a parallel bilayer of WSe2 in AbA BcB stacking (at -1% biaxial strain, sites lettered from the bottom, anions in capitals) was studied in rev-vdW-DF2 (remark: not checked against measurements), where its electrostatic potential step (vacuum above minus below) equals -49.3 mV, its interlayer shear mode of rigid layers equals 14.7 cm-1, its interlayer breathing mode of rigid layers equals 25.3 cm-1, its splitting of the top two valence bands at K equals 57 meV and its mean electrostatic potential at the upper layer's atoms minus the lower's equals -47.1 mV.
WSSe on MoSe₂ (bilayer, AbA CbC, S-W-Se bottom to top) (site letters run upward, cations lowercase and anions uppercase, layers constrained to equal in-plane lattice constants) was studied in rev-vdW-DF2 (remark: not checked against measurements), where its electrostatic potential step (vacuum above minus below) equals 647.4 mV, its interlayer shear mode of rigid layers equals 13.2 cm-1 and its interlayer breathing mode of rigid layers equals 26.4 cm-1.